formula  symmetry  system  theory  remark  electron effective mass [m_e]  measured
rhombohedral In2O3  R-3  -  BLYP+D3(BJ)  -  0.14  In2O3 (Ia-3): electron mass 0.3 m_e (crystalline)
monoclinic Zn5MgO6  Cm  -  LDA  -  0.18  -
orthorhombic MnCd3Se4  Pmm2  -  PBEsol  -  0.10  -
defect chalcopyrite Ga2ZnSe4  -  -  PBEsol  -  0.13  -
wurtzite CdTe  P6_3mc  -  PBE+SOC  -  0.05  CdTe (zincblende, F-43m): electron mass 0.11 m_e (300 K)
trigonal Al3PAsSb  P3m1  -  LDA  -  0.33  -
monoclinic InSc2La2N5  C2/m  -  LDA  doubtful: the gap is so narrow that the bands may be inverted  0.32  -
monoclinic Mo3WO12  Pm  -  rVV10  -  0.95  -
Cd4HfSnO8  P2/m  at 2.5 GPa  PBE  -  0.18  -
cubic RbCsTeI6  F-43m  uniaxial strain ε = +1.5% along [001]  PBE  -  0.32  -
tetragonal Ti3ZrO8  P-4m2  -  PBEsol  -  0.64  -
orthorhombic SnPbO2  Cmc2_1  at 1.5 GPa  rVV10  doubtful: the k-points may have missed a band edge, or a crossing of bands  0.27  -
tetragonal Zr2SnSiO8  P-42m  at 7.5 GPa  PBEsol  -  0.93  -
HfZrCl8  P2  -  PBE  doubtful  5.84  -
rhombohedral Na3SbSeS3  R3m  -  PBE  doubtful  0.79  -
trigonal GeBi4Te7  P-3m1  -  LDA (VWN)  -  0.11  electron mass 0.27 m_e (conductivity mass, strongly degenerate n-type, reflectivity)
orthorhombic Ti2SrBaO6  Amm2  uniaxial strain ε = -1.5% along [001]  PBE  -  0.63  -
cubic Si3N4  Fd-3m  using the Ge3N4 cell parameters  GLLB-SC  -  0.26  Si3N4 (amorphous): electron mass 0.5 m_e (film, approximate value)
monoclinic Zn2Cd3S3Se2  Cm  uniaxial strain ε = +1.5% along [001]  PBEsol  -  0.10  -
Be2YN2Cl  P-6m2  -  mBJ  -  1.31  -
In4Ga4SSe7  P3m1  -1.5% biaxial strain in the (0001) plane  PBEsol+D3  -  0.13  -
cubic ZnCa3O4  Pm-3m  -  r2SCAN  -  0.23  -
BiSbSeTe2  -  sheet, in-plane uniaxial ε = +0.8%, ⊥ shortest lattice translation  PBE  -  0.10  -
trigonal Hf2Si3C5  P3m1  -  LDA  -  0.71  -
monoclinic SnGe3S4  Pm  using the SnGe3Se4 cell parameters  rev-vdW-DF2  -  0.34  -
high-temperature clinoenstatite (MgSiO3)  C2/c  -0.5% biaxial strain in the (010) plane  PBE  -  0.41  -
triclinic TiSi2GeO8  P-1  at 12 GPa  PBEsol  doubtful  2.02  -
rhombohedral MnGe3SSe3  R3m  -  PBEsol  doubtful: the gap is so narrow that the bands may be inverted  0.14  -
trigonal MgGe2ZrO5  P3m1  ε_biax = +1.5% in the (0001) plane  r2SCAN  doubtful  0.69  -
GeSiO4  I-4m2  -  r2SCAN  -  0.39  -
PbSrSn2O6  P-6m2  -  r2SCAN  doubtful  0.62  -
cubic BiYCaBaO6  F-43m  -  PBE  -  0.39  -